Calculated properties

[r2SCAN+rVV10] free-standing Hf0.5Zr0.5O2 slab (parent phase: polar orthorhombic Pca21, orientation: (011), cation layers: 8), polar axis c, Hf and Zr in alternate planes, with 2 × (F⁻ added on the positive face and O replaced by F on the negative face) per 37 Å² cell (remark: not checked against measurements; it may have no barrier to the lower form; only metastable): effective coordination number in cation layer 1 (counted from the polarization's positive face) = 5.5, effective coordination number in cation layer 2 (counted from the polarization's positive face) = 6.7, effective coordination number in cation layer 3 (counted from the polarization's positive face) = 6.6, effective coordination number in cation layer 4 (counted from the polarization's positive face) = 6.9, effective coordination number in cation layer 5 (counted from the polarization's positive face) = 7.0, effective coordination number in cation layer 6 (counted from the polarization's positive face) = 6.7
[PBEsol on HSE06 geometries] monoclinic ZrO2 in No. 14, carbon–scandium complex (C_O–Sc_Zr), charge 0, spin 1/2, on the O site with 3 Zr at a mean 2.09 Å, about C1 symmetry, nucleus: O with 3 Zr at 2.01 to 2.11 Å, 2.82 Å from the atom with the most spin (remark: this charge is never the stable one): isotropic ¹⁷O hyperfine coupling a = -5.13 MHz, axial ¹⁷O hyperfine coupling b (A∥ = a + 2b) = -2.07 MHz, quadrupole coupling eQVzz/h of ¹⁷O = 0.74 MHz, net spin on the atom (in its Voronoi cell) = 0.013 electrons
[PBEsol ΔSCF on r2SCAN+rVV10 geometries] hydroxylated bixbyite In2O3(111) surface with 3.4 bridging OH groups per nm², N atom (in C4H13N2OSn; bonded to 2 C and Sn; accepting an H bond from O) of the adsorbed product of the step O-Sn(NMe2)3* + H2O → O-Sn(NMe2)2(OH)* + HNMe2 (earlier: Sn(NMe2)4 binds at O-H and loses NMe2 as HNMe2), coverage 0.56 per nm² (remark: its lab check passed, but had no case like this; the product may have lower forms): core-level N 1s binding energy (from the vacuum level of the adsorbate-free surface, calibrated to one measured line) = 402.88 eV
[RPBE at r2SCAN's lattice] alpha-quartz SiO2 in P3221, Ga on Si's site next to S on O's site, charge +1, C1 symmetry, atom: the defect's S, with 1 O, 1 Si and 1 Ga as neighbours: single-atom (Einstein) wavenumber (stiffest axis, with all other atoms held) = 457 cm-1
[optB88-vdW//rev-vdW-DF2] surface reaction SiH3SiH2(ad) → SiH3(ad) + SiH2(ad) on Si-terminated Mo3Si(110) after deposition of 14.8 Si atoms/nm², 1.35 nm² cell (remark: the same calculation in rev-vdW-DF2 missed its lab check on clean surfaces' barriers; the layer has a lower arrangement that the search missed): activation barrier from the adsorbed reactant = 1.11 eV, energy of the transition state less that on the clean surface, both relative to the gas = 1.67 eV
[PBE0-D3(BJ)/SMD//B3LYP-D4] aqueous cleavage of the Sn-O bond of Sn(CH3)(OH)2-OSn(OH)2CH3 (a cluster model of a tin-oxo resist) by H2O2 (keeping its O-O bond), 3 further explicit waters, etchant at 1 mol/L, a path on which the metal first binds the new group (remark: this method missed its lab check; the change with temperature is unreliable; the metal has fewer neighbors than in many solids, so may react far more easily than its film; the metal may hold too few waters; ωB97M-V's barriers on metals are below measured ones; forms with a further bridge, which can be much lower, were left out): log10 of the Eyring rate per bond in s⁻¹ (80 °C, 1 mol/L of etchant) = 9.7
[r2SCAN] amorphous oxide of In and Zn in the atomic ratio 1:3, Zn atom (bonded to 4 O; 2.81 Å from the defect) at an O vacancy holding two H (charge 0; as two H on metals; the missing O was bonded to 3 In and 1 Zn; nearest metals In at 1.7 Å, Zn at 2.3 Å, In at 2.4 Å, In at 2.7 Å and In at 3.6 Å) (remark: such values missed their lab check; a learned potential made the glass): quadrupole coupling C_Q of ⁶⁷Zn = 32.3 MHz, field-gradient asymmetry η = 0.26
[HSE06 on r2SCAN geometries] amorphous In-Ga-Zn-O (In:Ga:Zn = 1:1:4), Zn atom (bonded to 4 O; 3.97 Å from the defect) at an O vacancy with one H 3.8 Å away (charge -1; as H on metal; the missing O was bonded to 1 In, 1 Ga and 2 Zn; the metals nearest to the vacant site are Zn at 1.6 Å, In at 1.6 Å, Zn at 2.1 Å, Zn at 2.4 Å and Ga at 2.9 Å) (remark: such values missed their lab check; a learned potential made the glass; it may ionize in a larger cell; metals trap two of the electrons, and in HSE06 such forms are almost never as stable as charge +1; the sign means little, as η is near 1): quadrupole coupling C_Q of ⁶⁷Zn = -31.9 MHz
[HSE06 ΔSCF on r2SCAN geometries] MgO, boron–nitrogen complex (B_Mg–N_O), charge 0, atom: B with 1 N at 1.41 Å, 2 O at 1.47 Å and 3 Mg at 2.35 to 2.45 Å, part of the defect (remark: such values missed their lab check, which had only other elements): core-level B 1s binding-energy shift (relative to B on Mg's site at charge +1) = -1.97 eV
[harmonic transition-state theory on optB88-vdW//rev-vdW-DF2] the reaction HCOOH* → HCO* + OH* on Mo(321) precovered with 2.7 CH2CHCH2 per nm², 1.11 nm² cell (remark: the same calculation in rev-vdW-DF2 missed its lab check on clean surfaces' barriers): log10 of the forward rate constant in s⁻¹ (200 °C) = 10.6, log10 of the forward rate constant in s⁻¹ (300 °C) = 11.0, log10 of the forward rate constant in s⁻¹ (400 °C) = 11.3, log10 of the backward rate constant in s⁻¹ (300 °C, per site at unit coverages) = -1.9
[TASK] silicon monovacancy near the interface of Si4O5N2 with the (001) face of silicon, 3.4 Å into the Si from interface 1, at a site bonded to 4 Si (remark: one site in one model; a nearby site is lower; a lower state of another sort isn't counted; not converged with the cell's size; a broken-symmetry spin state; the same calculation in HSE06 missed its lab check): effective correlation energy U (charge -1) = 0.44 eV
[r2SCAN ΔSCF] non-crystalline InGaZnO4 formed by cooling at 3 kelvin per picosecond, O atom (of those within 4 Å) whose 1s level changes most at an O vacancy (charge +2) (remark: not checked against measurements; a learned potential made the glass; without the cell's charged background, about 0.2 eV higher per unit of positive charge; some sites aren't minima in HSE06; some sites include a lasting rearrangement of the glass): core-level O 1s binding-energy shift (relative to its element's mean in the defect-free film, mean over 38 sites) = 0.32 eV, core-level O 1s binding-energy shift (relative to its element's mean in the defect-free film, lowest of 38 sites) = -0.42 eV, core-level O 1s binding-energy shift (relative to its element's mean in the defect-free film, highest of 38 sites) = 1.22 eV, core-level O 1s binding-energy shift (relative to its element's mean in the defect-free film, mean over the 4 sites where it's bonded to 2 In and 2 Ga) = 0.35 eV, core-level O 1s binding-energy shift (relative to its element's mean in the defect-free film, mean over the 5 sites where it's bonded to 2 In, 1 Ga and 1 Zn) = 0.33 eV, core-level O 1s binding-energy shift (relative to its element's mean in the defect-free film, mean over the 3 sites where it's bonded to 3 In) = -0.05 eV
[G0W0@ωB97X-D3(BJ)//ωB97X-D3(BJ)] gaseous Zn(tBu)2, name: bis(tert-butyl)zinc (remark: not checked against measurements): binding energy of occupied level 2 (counted from the highest, with levels of like energy grouped) = 9.9 eV, binding energy of occupied level 3 (counted from the highest, with levels of like energy grouped) = 11.5 eV, binding energy of occupied level 4 (counted from the highest, with levels of like energy grouped) = 11.6 eV, binding energy of occupied level 5 (counted from the highest, with levels of like energy grouped) = 13.0 eV, binding energy of occupied level 6 (counted from the highest, with levels of like energy grouped) = 13.4 eV, binding energy of occupied level 7 (counted from the highest, with levels of like energy grouped) = 13.5 eV
[RPBE-D3//r2SCAN+rVV10] NF3 adsorbed on a bare GaAs(110) slab, coverage 0.74 per nm², reacted: split into NF (on As and Ga) and 2 × F (on Ga), 2 F-N bonds opened (remark: the same calculation in r2SCAN+rVV10 missed its lab check; other products may be lower): reactive adsorption energy from the gas (negative if exothermic) = -3.55 eV
[rev-vdW-DF2//r2SCAN+rVV10] AlN(10-10) surface with one NH2 bonded to each topmost Al atom and one H to each topmost N atom, reaction N-H* + SiH2(NEt2)2 → N-SiH2(NEt2)* + HNEt2 (first ligand exchange), 0.93 nm² cell (remark: r2SCAN+rVV10 missed its lab check on barriers; a higher saddle may lie on the way; crowded by its periodic images): activation barrier (from the adsorbed state) = 0.85 eV, transition-state energy (relative to the separated reactants) = 0.17 eV, reverse barrier (from the adsorbed products) = 0.85 eV, overall barrier (largest rise from any state to a later one, desorption included) = 0.85 eV
[r2SCAN] Ag at the Rh(111)/TaN(0001) coincidence interface with Ta-terminated WC-type TaN, one solute atom per 1.00 nm², matched at 16:13 surface cells, rotated by 13.9°, TaN strained by 1.5% and 1.5% (remark: not checked against measurements; an idealized interface, with no sites tried inside the TaN; the host has moments that may be an artifact; the conductor would break within itself first): free-surface segregation energy from a substitutional site in bulk Rh (negative if bound) (solute on the Rh fracture surface) = -1.14 eV
[r2SCAN] amorphous oxide of Ga and Zn in the atomic ratio 1:1, Zn atom (bonded to 4 O; 3.97 Å from the defect) at an O vacancy (charge 0; the missing O was bonded to 1 Ga and 2 Zn; nearest metals Ga at 1.5 Å, Zn at 1.6 Å, Zn at 1.7 Å, Zn at 3.5 Å and Zn at 3.6 Å) (remark: not checked against measurements; a learned potential made the glass; with the core hole its sign may differ): initial-state Zn 1s binding-energy shift (relative to its element's mean in the defect-free film) = -0.18 eV, initial-state Zn 1s binding-energy shift (relative to the same atom without the defect) = 0.00 eV
[HSE06] O vacancy near an interface of the ZrO2/SiO2/Si(001) stack, 1.7 Å into the amorphous SiO2 from interface 3, the second interface of SiO2 with ZrO2, at a site bonded to 2 Si (remark: one site in one model): net spin moment (charge state 0) = 0.00 μB, shortest distance across the vacancy, Si-Si (charge state 0) = 2.50 Å
[r2SCAN] Hf0.5Zr0.5O2, tetragonal, S.G. P42/nmc, 6.25% of cation sites occupied by Sn, clamped to the polar phase's (111) plane at -2% biaxial strain, in its own lowest orientation, one quasi-random Hf15Zr15Sn2O64 cell (remark: not checked against measurements; the tetragonal cell is distorted, and is tetragonal only on average): mean optical permittivity = 4.72
[PBEsol on HSE06 geometries] monoclinic HfO2 in No. 14, lanthanum–niobium complex (La_Hf–Nb_Hf), charge +1, spin 1/2, about C1 symmetry, nucleus: La with 7 O at 2.30 to 2.42 Å, part of the defect, 4.38 Å from the atom with the most spin: net spin on the atom (in its Voronoi cell) = 0.027 electrons
[LAK on r2SCAN geometries] amorphous In-Ga oxide (In:Ga = 2:1), In atom (bonded to 7 O at 2.08 to 2.38 Å), defect-free, quenched sample 8 (remark: such values missed their lab check, which had only other elements; a learned potential made the glass): quadrupole coupling C_Q of ¹¹⁵In = -254 MHz
[HSE06 on r2SCAN geometries] amorphous In-Zn oxide (In:Zn = 1:5), O atom (bonded to 5 Zn; 3.83 Å from the defect) at interstitial H (charge +1; as a hydroxyl; nearest metals Zn at 2.4 Å, Zn at 2.6 Å, Zn at 2.6 Å, Zn at 2.8 Å and Zn at 2.9 Å) (remark: such values missed their lab check; a learned potential made the glass; includes a lasting rearrangement of the glass): quadrupole coupling C_Q of ¹⁷O = 1.34 MHz
[r2SCAN on HSE06 geometries] α-quartz GeO2 in P3121, N on O's site next to Y on Ge's site, charge +1, spin 1/2, about C1 symmetry, nucleus: Y with 5 O at 2.05 to 2.81 Å and 1 N at 2.37 Å, part of the defect, 2.37 Å from the atom with the most spin (remark: a lower, rearranged state exists; the isotropic part lacks core polarization): isotropic ⁸⁹Y hyperfine coupling a = 7.92 MHz, axial ⁸⁹Y hyperfine coupling b (A∥ = a + 2b) = -0.88 MHz
[rev-vdW-DF2] solid Al2Mg(acac)4(OiPr)4, molecular crystal, space group Ccce, 2 formula units per primitive cell: mean Al-O bond length = 1.904 Å, mean Mg-O bond length = 1.952 Å, mean bridged Al-Mg distance = 2.919 Å, shortest intermolecular H-H contact = 2.11 Å, shortest intermolecular C-H contact = 2.77 Å, shortest intermolecular C-C contact = 3.36 Å
[rev-vdW-DF2] AlH(CH3)* on Al/Sc-terminated Al3Sc(111) with Sc* preadsorbed at 10.3 nm⁻², 1.16 nm² cell (remark: an adsorbed state may be short-lived): shortest bond from adsorbate Al to surface Sc = 2.74 Å, shortest bond from adsorbate C to surface Sc = 2.35 Å, shortest bond from adsorbate H to surface Sc = 2.09 Å, Al-C bond length within the adsorbate = 2.11 Å, longest C-H bond length within the adsorbate = 1.12 Å, Al-H bond length within the adsorbate = 1.89 Å
[ωB97M-V/SMD//B3LYP-D4] Ge–Si bond cleavage in Ge(SiH3)3-SiH3 (a cluster model of SiGe) by NH2O⁻ in aqueous solution, 3 further explicit waters, etchant at 1 mol/L, direct path with no adduct (remark: this method missed its lab check; rough, as its top isn't a saddle; ωB97M-V's barriers for Ge and SiGe are far above those from measured etch rates): gas-phase electronic part of the Gibbs energy barrier at 25 °C = 67.0 kJ/mol, continuum solvation part of the Gibbs energy barrier at 25 °C = 21.1 kJ/mol, zero-point part of the Gibbs energy barrier at 25 °C = 1.2 kJ/mol, thermal enthalpy part of the Gibbs energy barrier at 25 °C = 4.9 kJ/mol, entropic (-TΔS) part of the Gibbs energy barrier at 25 °C = 43.0 kJ/mol
[r2SCAN] GaPtSc in No. 62 (remark: not checked against measurements): electron-phonon coupling constant λ = 0.499, transport electron-phonon coupling constant λ_tr (along a) = 0.607, transport electron-phonon coupling constant λ_tr (along b) = 0.493, transport electron-phonon coupling constant λ_tr (along c) = 0.489, logarithmic average phonon energy ω_log = 10.5 meV
[rev-vdW-DF2] Ir(111) surface step CH3CH(CH3)OH(a) → CH3C(CH3)OH(a) + H(a) (1.9 MeCp/nm² preadsorbed), 1.61 nm² cell (remark: this method missed its lab check on clean surfaces' barriers; any barrier to entering the layer is left out): energy of the transition state relative to the gas-phase reactant = 0.09 eV
[RPBE] isolated W adatom on Pt(111) covered with 0.25 ML of S (remark: the same calculation in r2SCAN+rVV10 missed its lab check on metal adatoms; the added element's arrangement is assumed): adsorption energy from the free atom (negative if bound) = -6.206 eV
[rev-vdW-DF2] Ru(chd)(CO)3 adsorbed on Ru(10-15) precovered with 5.9 NH per nm², 1.69 nm² cell, chd: 1,3-cyclohexadiene (remark: the layer rearranges into a higher form than its reference, and a lower one may exist; an adsorbed state may be short-lived; the search may have missed a lower arrangement of the layer): shortest bond from adsorbate Ru to surface Ru = 2.64 Å, shortest bond from adsorbate C to surface Ru = 1.99 Å, shortest bond from adsorbate O to surface Ru = 2.26 Å, longest Ru-C bond length within the adsorbate = 2.26 Å, longest C-C bond length within the adsorbate = 1.54 Å, longest C-O bond length within the adsorbate = 1.25 Å
[r2SCAN+rVV10] shorted FeCAP made of (001)-oriented Pca21 Hf0.5Zr0.5O2 and Mo(110) electrodes, 8 cation planes thick, ordered alloy, bcc Mo strained to fit the film, abrupt single-domain model, polarization counted from cubic fluorite, with Ru in place of the metal of the electrode's first plane at its top interface, polarized away from the top interface (remark: not checked against measurements): out-of-plane polarization in the film's middle as a share of the bulk's = 93 %
[r2SCAN on HSE06 geometries] 4H-SiC, interstitial ruthenium (Ru_i), 4H polytype, charge -1, spin 1/2, about C1 symmetry: net spin on all the C atoms = 0.50 electrons, net spin on all the Ru atoms = 0.32 electrons, net spin on all the Si atoms = 0.18 electrons